wurtzite Al0.75Sc0.25N with Zn on 6.25% of the cation sites and compensating vacancies on 2.08% of the N sites, stress-free, one quasi-random Al33Sc12Zn3N47 cell; PBEsol; static permittivity perpendicular to c (at fixed strain): 9.76; static permittivity along c (at fixed strain): 12.52
wurtzite Al0.75Sc0.25N doped with Ca on 6.25% of cation sites and charge-compensated by vacancies on 2.08% of the N sites, stress-free, one quasi-random Al33Sc12Ca3N47 cell; HSE06; static permittivity perpendicular to c (at fixed strain): 9.50; static permittivity along c (at fixed strain): 14.38
Zn-Ti co-doped wurtzite AlN with 8.33% Zn and 8.33% Ti on the cation sites, stress-free, one quasi-random Al40Zn4Ti4N48 cell; r2SCAN+rVV10; static permittivity perpendicular to c (at fixed strain): 8.75; static permittivity along c (at fixed strain): 11.44
Gd-doped wurtzite GaN with Gd on 25% of cation sites, stress-free, one quasi-random Ga36Gd12N48 cell; r2SCAN (remark: not checked against measurements); static permittivity perpendicular to c (at fixed strain): 11.51; static permittivity along c (at fixed strain): 13.87